Calculations on the reaction Al(CH3)3F* + MoF5* → Al(CH3)2F* + Mo(CH3)F5* on Mo(321) with harmonic transition-state theory on RPBE//rev-vdW-DF2 (remark: the barrier may be far too high, as the path may not begin at the reactant's lowest pose; only an estimate, as no saddle converged) yield a log₁₀(k_−1/s⁻¹), reverse step, per site with θ = 1 for each reacting adsorbate, T = 300 °C of 5.1.